Calculated properties

Si(100)-(2×1), with one H on each dimer atom versus amorphous SiO2 with 4.1 OH per nm², initial uptake of bis(2,4-dimethylpentadienyl)ruthenium with no inhibitor, precursor at 10 Pa by transition-state theory on rev-vdW-DF2//r2SCAN+rVV10 (no better than guessing on published processes) (remark: this method missed its lab check on sticking probabilities; first steps on ideal surfaces, not a film's selectivity; one patch of a glass that a learned potential made; the slab has a lower form; this approach missed its lab check on selectivity; uptake on H-terminated Si may be too low; uptake on SiO2 is rough) -> log10 of the uptake rate on H-terminated Si over that on SiO2 (150 °C) -7.8, log10 of the uptake rate on H-terminated Si over that on SiO2 (250 °C) -7.1, log10 of the uptake rate on H-terminated Si over that on SiO2 (350 °C) -6.3
gas-phase reaction Al(OiPr)3 + NH3 → Al(NH2)(OiPr)2 + iPrOH by transition-state theory on PBE0-D3(BJ) (remark: not checked against measurements; the saddle lies below the separated products; the reactants first form a complex; the barrier from the reactants' complex may be much higher) -> log10 of the rate per molecule in s⁻¹ under 100 Pa of the co-reactant (200 °C) 5.1, log10 of the rate per molecule in s⁻¹ under 100 Pa of the co-reactant (300 °C) 6.0, log10 of the rate per molecule in s⁻¹ under 100 Pa of the co-reactant (400 °C) 5.5
second intermediate in the aqueous cleavage of the Si-N bond of Si(NH2)3-NHSiH3 (a cluster model of silicon nitride) by HF2⁻ with NH4⁺, 3 further explicit waters, etchant at 1 mol/L, its parts already together, associative path; at this point: adduct by B3LYP-D4/C-PCM -> Si-N distance (bond to the leaving group) 1.857 Å, Si-F distance (new bond) 1.706 Å, angle between the new bond and the bond to the leaving group 89 degrees
ZnTe (F-43m), Sn on Te's site by HSE06 (remark: spin-orbit coupling matters here, and is left out) -> transition level above valence band (+1/0) 0.43 eV, transition level below conduction band (+1/0) 1.89 eV, transition level above valence band (0/-1) 0.97 eV, transition level below conduction band (0/-1) 1.35 eV, transition level above valence band (-1/-2) 1.52 eV, transition level below conduction band (-1/-2) 0.81 eV